DFT results

I-42d CuAlS2(101) on R-3m BaSiF6(11-20) was studied in r2SCAN+rVV10, where its work of separation equals 0.332 J/m^2, its shortest interatomic distance across the interface equals 1.82 Å and its interface dipole (ID) equals 1.44 eV.

a film of Tm$_{2}$O$_{3}$ (110) on InF$_{3}$ (10$\bar{1}$4) was studied in r2SCAN+rVV10, where its work of separation equals 2.76 J/m^2, its shortest interatomic distance across the interface equals 2.07 Å and its interface dipole (ID) equals -2.74 eV.

Within r2SCAN+rVV10, a film of Al (110) on TlCl (110) (remark: this method failed a lab check: work of separation) is found to have a work of separation of 0.525 J/m^2.

Fm-3m HgF2(111) on Fm-3m CaO(100) was studied in r2SCAN+rVV10, where its work of separation equals 1.17 J/m^2, its shortest interatomic distance across the interface equals 2.26 Å and its interface dipole (ID) equals 1.77 eV.